Simulation summary

reaction Co(EtCp)2* → Co(cyclo[C(CHCH3)CHCHCHCH])(EtCp)* + H* on Si-terminated CoSi2(111) precovered with 4.7 I per nm², cell cross-section 1.49 nm^2 / harmonic transition-state theory on r2SCAN+rVV10//rev-vdW-DF2 (remark: the same calculation in rev-vdW-DF2 missed its lab check on clean surfaces' barriers; may be too fast, as any rise to the separated fragments isn't counted) / log₁₀ of the reaction probability per gas-surface collision at 300 °C, without blocking by the layer: -3.8
the reaction Rh(acac)(cod)* → Rh(acac)* + cod* on Rh(211) precovered with 7.3 CO per nm², 1.78 nm² cell, acac: acetylacetonate, cod: 1,5-cyclooctadiene / harmonic transition-state theory on RPBE//rev-vdW-DF2 (remark: DFT didn't follow the whole path; may be too fast, as any rise to the separated fragments isn't counted) / log₁₀ of the reaction probability per gas-surface collision at 300 °C, without blocking by the layer: -57.0
reaction Al(CH3CH(CH2)CH3)3* → Al(CH3CH(CH2)CH3)2* + CH3CH(CH2)CH3* on Al-terminated θ-CuAl2(001) precovered with 1.6 acac per nm², 1.83 nm² cell, acac: acetylacetonate / harmonic transition-state theory on optB88-vdW//rev-vdW-DF2 (remark: the same calculation in rev-vdW-DF2 missed its lab check on clean surfaces' barriers; any barrier to entering the layer is left out; only an estimate, as no saddle converged; may be too fast, as any rise to the separated fragments isn't counted) / log₁₀ of the reaction probability per gas-surface collision at 300 °C, without blocking by the layer: -0.7
elementary step SiH3N(CH3)2* → N(CH3)2* + SiH3* on the Si-terminated tetragonal MoSi2(112) slab bearing 8.1 CO species per nm², cell cross-section 1.24 nm^2 / harmonic transition-state theory on optB88-vdW//rev-vdW-DF2 (remark: the same calculation in rev-vdW-DF2 missed its lab check on clean surfaces' barriers; the layer has a lower arrangement that the search missed; the surface itself rearranges; counts from the reactant's rearranged layer; the top may be too high, as its layer is in a higher form than the reactant's; may include a further rebuilding of the surface; may be too fast, as any rise to the separated fragments isn't counted) / log₁₀ of the reaction probability per gas-surface collision at 300 °C, without blocking by the layer: -25.7
dissociation of adsorbed CH3OH into adsorbed CH3O and H on CH2CHCH2-precovered Ir(111) (2.9 CH2CHCH2 per nm²), cell cross-section 1.03 nm^2 / harmonic transition-state theory on rev-vdW-DF2 (remark: this method missed its lab check on clean surfaces' barriers; any barrier to entering the layer is left out) / log₁₀ of the reaction probability per gas-surface collision at 300 °C, without blocking by the layer: -3.1
the reaction (CH3)2NNH2* → N(CH3)2* + NH2* on Mo(110) precovered with 1.1 PhMe per nm², 1.75 nm² cell / harmonic transition-state theory on optB88-vdW//rev-vdW-DF2 (remark: the same calculation in rev-vdW-DF2 missed its lab check on clean surfaces' barriers; any barrier to entering the layer is left out; may be too fast, as any rise to the separated fragments isn't counted) / log₁₀ of the reaction probability per gas-surface collision at 300 °C, without blocking by the layer: 0.0
reaction chd* → cyclo[CH2CHCHCHCHCH]* + H* on Ru(0001) precovered with 1.9 (MeCp) per nm², 1.59 nm² cell, chd: 1,3-cyclohexadiene / harmonic transition-state theory on optB88-vdW//rev-vdW-DF2 (remark: the same calculation in rev-vdW-DF2 missed its lab check on clean surfaces' barriers; any barrier to entering the layer is left out; may be too fast, as any rise to the separated fragments isn't counted) / log₁₀ of the reaction probability per gas-surface collision at 300 °C, without blocking by the layer: 0.0
surface reaction AlH(CH3)2(ads) → AlH(CH3)(ads) + CH3(ads) on Al/Ni-terminated NiAl(110) with preadsorbed Ni at a coverage of 22.4 nm⁻², cell cross-section 0.94 nm^2 / harmonic transition-state theory on rev-vdW-DF2 (remark: this method missed its lab check on clean surfaces' barriers; the surface itself rearranges) / common logarithm of the reaction probability per molecule striking the surface from the gas at 300 °C: 0.0
reaction Ni(iPr-dad)2* → Ni(iPr-dad)* + iPr-dad* on Ni/Si-terminated NiSi(111) precovered with 1.3 N(CH3)2 per nm², 1.54 nm² cell, iPr-dad: 1,4-diisopropyl-1,4-diazabutadiene / harmonic transition-state theory on rev-vdW-DF2 (remark: this method missed its lab check on clean surfaces' barriers; the barrier may be too high, as the path starts above the reactants' lowest state; any barrier to entering the layer is left out; DFT didn't follow the whole path; may be too fast, as any rise to the separated fragments isn't counted) / log₁₀ of the reaction probability per gas-surface collision at 300 °C, without blocking by the layer: -1.4
dissociation of adsorbed SiH2I2 into adsorbed SiHI2 and adsorbed H on the Si-terminated (011) surface of PtSi (b < a < c setting) precovered with 10.1 F per nm², cell cross-section 1.58 nm^2 / harmonic transition-state theory on RPBE//rev-vdW-DF2 (remark: the layer has a lower arrangement that the search missed; the surface itself rearranges; counts from the reactant's rearranged layer; the top may be too high, as its layer is in a higher form than the reactant's; may include a further rebuilding of the surface; any barrier to entering the layer is left out) / log₁₀ of the reaction probability per gas-surface collision at 300 °C, without blocking by the layer: -17.2